DFT results

At the GGA-PBEsol level, the (10-10) surface of YZrP2 (space group R-3m) (11.0 Å film) shows a density of states within about 0.2 eV of the Fermi energy of 0.520 states/eV per atom. According to r2SCAN+D3(BJ), the (001) NbVB surface (space group I4/mmm, No. 139) (6.5 Å slab) has a density of states within about 0.2 eV of the Fermi energy of 0.666 states/eV per atom. At the GGA-PBEsol level, ordered SrSbO<sub>2</sub>Br<sub>0.5</sub>Cl<sub>0.5</sub> (space group Pm, No. 6) shows an atomic volume of 21.4 Å³/atom. According to r²SCAN, S on the P site (SP) (site 1 of 2) in Sc<sub>4</sub>P<sub>3</sub>Te (space group P6<sub>3</sub>/mmc, No. 194) (site fraction 1/18) has a density of states within about 0.4 eV of the Fermi energy of 0.299 states/eV per atom. At the r²SCAN level, a neutral Al vacancy (VAl) (site 1 of 3) in In<sub>2</sub>GaAl<sub>3</sub>P<sub>6</sub> (space group Pm, No. 6) (simulation box of 24 atoms) (remark: doubtful: the moment doesn't fit the electron count, so bands are partly filled on this k-mesh) shows a calculated largest E<sub>g</sub> near the Fermi energy of 1.205 eV and a calculated gap between the highest occupied and lowest unoccupied levels of 0.000 eV. At the r²SCAN level, the (101) surface of TaNb9 (space group P4/mmm) (6.4 Å film) shows a density of states within about 0.2 eV of the Fermi energy of 1.171 states/eV per atom. At the r2SCAN+SOC level, a neutral Pt vacancy (VPt) in Zr<sub>2</sub>PtGa<sub>3</sub> (space group P6<sub>3</sub>/mmc, No. 194) (simulation box of 36 atoms) shows a density of states within about 0.4 eV of the Fermi energy of 0.738 states/eV per atom. At the GGA-PBEsol level, the (100) surface of BaCu2GaS4 (space group I-42m) (9.5 Å film) (remark: doubtful: the cell's symmetry or starting geometry may have kept it from a lower structure) shows a work function of 5.28 eV. According to WC, a thin (001)-oriented layer of TiTa<sub>2</sub>W<sub>8</sub> (~14 Å thick, indexed on the ordered crystal's axes, outermost W replaced by Mo) has a work function of 3.35 eV. At the r²SCAN level, Zr substituting for Ti (site 4 of 4) in HfTi4NbN6 (space group Pm) (1 in 8) shows an energy of substitution of 0.26 eV. At the GAM level, Ca<sub>3</sub>ZnN (space group Pm-3m, No. 221) shows a density of states within about 0.4 eV of the Fermi energy of 0.627 states/eV per atom. At the r²SCAN level, a neutral Ba vacancy (VBa) in BaSrRhGe (space group R3m, No. 160) (28-atom simulation cell, with respect to the elemental phases) shows an energy of formation of 2.02 eV. At the r²SCAN level, a thin (100)-oriented layer of RbMgAgTe<sub>2</sub> (approximately 9 Å thick) shows an IP of 4.32 eV. At the GGA-PBEsol level, a thin (10-10)-oriented layer of CoNiGe (~11 Å thick, indexed on the ordered crystal's axes, outermost Co replaced by Pt) shows a density of states within about 0.2 eV of the Fermi energy of 0.906 states/eV per atom, a spin polarization near the Fermi level of -9.65 % and a maximum spin magnetic moment on a single atom of 0.487 Bohr magnetons. At the HSE level, Mo<sub>3</sub>CoNi<sub>2</sub>Si<sub>3</sub> (space group Imm2, No. 44) (remark: doubtful: it includes the strain energy of another functional's geometry) shows a formation energy per atom of 0.15 eV atom⁻¹. At the MACE-MPA-0 (machine-learned potential) level, TiVWMn (space group F-43m, No. 216) shows a formation energy per atom of -0.12 eV atom⁻¹. At the GGA-PBEsol level, Ba<sub>2</sub>AuP (space group R3m, No. 160) shows a min. optical phonon freq. at Γ (imag. as negative) of 53.66 1/cm. At the GGA-PBEsol level, Cd<sub>2</sub>Zn<sub>4</sub>STe<sub>4</sub>Se (space group Cm, No. 8) shows an electron effective mass m* of 0.08 m0. At the r²SCAN level, the (001) EuIrSn<sub>2</sub> surface (space group Cmcm, No. 63) (7.5 Å slab) shows a calculated E<sub>g</sub> of 0.00 eV. At the PBEsol+SOC level, ZrTiVSe<sub>6</sub> (space group Cm, No. 8) shows a calculated E<sub>g</sub> of 0.00 eV. At the PET-MAD-S 1.6 (machine-learned potential) level, the (100) SnZn<sub>2</sub>Sb<sub>2</sub> surface (space group I4cm, No. 108) (4.2 Å slab) shows a surface energy γ of 0.43 J m-2. According to r²SCAN, the (001) TaNi surface (space group P4/nmm, No. 129) (5.8 Å slab) has a nearest-neighbor distance averaged over all atoms of 2.531 Å, a slab thickness between the outermost nuclei of 3.803 Å and a minimum interatomic distance of 2.531 Å. According to r2SCAN+D3(BJ), a two-dimensional crystal of CuRuBr<sub>6</sub> (space group C2/m, No. 12) (2 layers thick) has a maximum spin magnetic moment on a single atom of 1.328 Bohr magnetons. According to r2SCAN+SOC, the (110) TiAu<sub>2</sub>Al surface (space group Fm-3m, No. 225) (11.3 Å slab) has a density of states within about 0.2 eV of the Fermi energy of 0.695 states/eV per atom. According to PET-OMat-S (machine-learned potential), ordered PdSe<sub>1.75</sub>S<sub>0.25</sub> (space group P3m1, No. 156) (remark: doubtful: it includes the strain energy of another functional's geometry) has a ΔH<sub>mix</sub> relative to PdSe<sub>2</sub> (P-3m1) and PdS<sub>2</sub> (P-3m1) of 2.611 meV atom⁻¹. According to GGA-PBEsol, the (11-20) surface of Zr4ZnInC2 (space group P-6m2) (5.0 Å film) has a density of states within about 0.2 eV of the Fermi energy of 0.855 states/eV per atom. At the SevenNet-l3i5 (machine-learned potential) level, neutral antisite Al on the Zn sublattice (AlZn) in Cu<sub>3</sub>ZnAl<sub>2</sub> (space group Imma, No. 74) (24-atom simulation cell, with respect to the elemental phases) (remark: doubtful: it relaxed to a cell whose proportions differ from the given one's by over 8%) shows an energy of formation of -0.10 eV. According to r2SCAN+D3(BJ)-ATM, a neutral Cu vacancy in Pd2CuSn (space group P4/mmm) (32-atom cell, from the pure elements) has an energy of formation of 0.38 eV. According to HSE, a neutral Al vacancy (site 2 of 3) in Ti3CuAl2 (space group P2/m) (24-atom cell) has a density of states within about 0.4 eV of the Fermi energy of 0.726 states/eV per atom. At the HSE level, YCuSe<sub>2</sub> (space group P2<sub>1</sub>/c, No. 14) shows a calculated largest E<sub>g</sub> near the Fermi energy of 1.811 eV and a calculated gap between the highest occupied and lowest unoccupied levels of 1.811 eV. According to r²SCAN, a thin (110)-oriented layer of Sr<sub>5</sub>MgIn<sub>4</sub> (approximately 9 Å thick) has a work function of 3.18 eV. According to GGA-PBEsol, a neutral Ge-on-N antisite in Ta3GeN (space group Cmcm) (30-atom cell) has a density of states within about 0.4 eV of the Fermi energy of 0.436 states/eV per atom.